r2SCAN+rVV10 run on Cd₄ZnSe₅ in R3m finished: hole effective mass in the heaviest direction = 2.85 m_0, energy separation to the next band at the valence band maximum = 0.00 eV, closest approach in energy of the top valence band to the next lower band around the VBM = 0.00 eV, splitting between the spin-up and spin-down valence band maxima = 0.00 eV
r²SCAN run on Zr₃GeO₈ in I4̄2m finished: hole effective mass in the heaviest direction = 2.77 m_0, energy separation to the next band at the valence band maximum = 0.00 eV, closest approach in energy of the top valence band to the next lower band around the VBM = 0.00 eV, splitting between the spin-up and spin-down valence band maxima = 0.00 eV